First-principles data

* glassy silicon boron magnesium oxynitride (B/(Si+B+Mg) = 0.22, Mg/(Si+B+Mg) = 0.06, N/(N+O) = 0.36): r2SCAN with HSE06's shift (remark: a learned potential made the glass) calculated Tauc bandgap Eg 5.43 eV, real part of the refractive index at 633 nm 1.702
* amorphous Si85Al10Mg5 oxide: r2SCAN meta-GGA (remark: a learned potential made the glass) ΔE_form -2.92 eV per atom
* amorphous Si94Ti6 oxide: a learned potential mass density 2.211 g/cm^3, atomic number density ρ0 65.20 atoms/nm³, mean coordination number (CN) of cations 4.006
* amorphous As40P15S45: r2SCAN with HSE06's shift (remark: a learned potential made the glass; this method failed a lab check: Tauc gap, between like materials) calculated Tauc bandgap Eg 1.65 eV
* amorphous Si95B5 oxynitride with 20% N: r2SCAN meta-GGA (remark: a learned potential made the glass) static dielectric constant ε0 4.23
* amorphous Y38B31Si31 oxide: r2SCAN with HSE06's shift (remark: a learned potential made the glass) calculated Tauc bandgap Eg 6.47 eV, real part of the refractive index at 633 nm 1.702
* amorphous Hf58Lu42 oxynitride with 50% N: r2SCAN meta-GGA (remark: a learned potential made the glass) static dielectric constant ε0 21.2
* amorphous Fe45Ni40P15: r2SCAN meta-GGA (remark: a learned potential made the glass) mass density 7.729 g/cm^3, mean coordination number ⟨r⟩ 12.3, average bond length 2.530 Å, per-atom formation energy -0.125 eV per atom
* glassy Si0.68B0.17La0.15O1.84: r2SCAN+rVV10 (remark: a learned potential made the glass) mass density 2.865 g/cm^3, E 52.3 GPa, cation coordination number (mean) 4.16, average bond length 1.789 Å, per-atom formation energy -3.02 eV per atom
* melt-quenched amorphous Co0.8B0.14Ta0.06: r2SCAN meta-GGA (remark: a learned potential made the glass) mass density 9.388 g/cm^3, mean coordination number ⟨r⟩ 12.2, average bond length 2.461 Å, per-atom formation energy 0.0431 eV per atom
* amorphous Si oxynitride with 38% N: r2SCAN meta-GGA (remark: a learned potential made the glass) static dielectric constant ε0 5.99
* amorphous Ti90Al10 oxide: r2SCAN+rVV10 (remark: a learned potential made the glass) mass density 3.858 g/cm^3, E 128 GPa, cation coordination number (mean) 5.55, average bond length 1.932 Å, per-atom formation energy -3.28 eV per atom
* glassy Si0.52La0.35Zr0.13O1.82: r2SCAN meta-GGA (remark: a learned potential made the glass) static dielectric constant ε0 13.5
* glassy Zn0.72In0.28Ox: r2SCAN+rVV10 (remark: a learned potential made the glass) mass density 6.027 g/cm^3, E 99.7 GPa, cation coordination number (mean) 4.51, average bond length 2.041 Å, per-atom formation energy -1.61 eV per atom
* glassy Si0.62Al0.25P0.13O1.94: r2SCAN with HSE06's shift (remark: a learned potential made the glass) calculated Tauc bandgap Eg 7.08 eV, real part of the refractive index at 633 nm 1.478
* glassy silicon aluminum yttrium oxynitride (Al/(Si+Al+Y) = 0.25, Y/(Si+Al+Y) = 0.24, N/(N+O) = 0.08): r2SCAN meta-GGA (remark: a learned potential made the glass) static dielectric constant ε0 8.66